## Li2Ca2Si5O13 in P-1
DFT-r2SCAN results
bulk modulus B: 82 GPa

## RbLaTeSe in R3m
r²SCAN+rVV10 results
Rb 4p orbital occupancy per atom: 6.0
rubidium 4p band centre (filled states only, valence band top at zero): -10.62 eV
La 5d orbital occupancy per atom: 1.8
La 4f orbital occupancy per atom: 0.2
lanthanum 4f band centre (filled states only, valence band top at zero): -0.82 eV
Te 5s orbital occupancy per atom: 1.7

## ZrTi5Co6 in Cmmm
DFT-r2SCAN results
Drude plasma frequency: 4.04 eV
rms electron group velocity at EF: 3.92 ×10⁵ m/s
resistivity–mean free path product (ρλ): 12.6 ×10⁻¹⁶ Ω m²
min. plasma freq.: 3.91 eV
highest plasma frequency ωp in any direction: 4.12 eV
electrical resistivity times electron mean free path (ρ·λ) for transport along the best axis: 12.1 ×10⁻¹⁶ Ω m²

## Ba5Er2Al2ZrO13 in P63/mmc
DFT-r2SCAN results
Ba 5p orbital occupancy per atom: 5.9
barium 5p band centre (filled states only, valence band top at zero): -11.11 eV
Er 5d orbital occupancy per atom: 1.4
erbium 5d band centre (filled states only, valence band top at zero): -2.26 eV
Al 3p orbital occupancy per atom: 0.8
aluminum 3p band centre (filled states only, valence band top at zero): -2.73 eV

## GdBO3 in C2/c
DFT-r2SCAN results
m* of holes at 6° from the normal to (001): 3.9 m₀
b-axis hole mass mh,b: 14 m₀
hole effective mass at 6 degrees from the crystallographic a direction: 18 m₀

## C6H8N10O11 in P-1
r²SCAN+rVV10 results
average Bader volume of C: 6.9 Å3
average Bader volume of H: 2.6 Å3
average Bader volume of O: 14.5 Å3
average Bader volume of N: 11.7 Å3

## LaTi2Pt2 in I4/mmm
DFT-r2SCAN results
imaginary part of the interband dielectric function at 3 eV: 9.3
imaginary part of the interband dielectric function at 5 eV: 13

## C11H9AgCl4N2O2 in P21
r²SCAN+rVV10 results
EFG Vzz (Ag): -25.4 ×10²¹ V/m²
ηQ(Ag): 0.41

## CsBaPTe4 in P21/m
r²SCAN+rVV10 results
magnitude of the Ba quadrupole coupling constant: 36.4 MHz
max. NQR freq. (Ba): 18.2 MHz
EFG Vzz (P): 0.98 ×10²¹ V/m²
ηQ(P): 0.03

## La3RhPd2Sn3 in P-62m
DFT-r2SCAN results
abs. cross section per particle volume (small sphere in water, 400–700 nm): 13 μm²/μm³
abs. cross section per particle volume (small sphere in water, 700–1350 nm): 3.7 μm²/μm³

## K2InPu3O12 in C2
DFT-r2SCAN results
total magnetic moment per atom: 0.3 μB/atom

## Hf3NiRh2Ga3 in P-62m
DFT-r2SCAN results
g(EF): 0.40 per eV per atom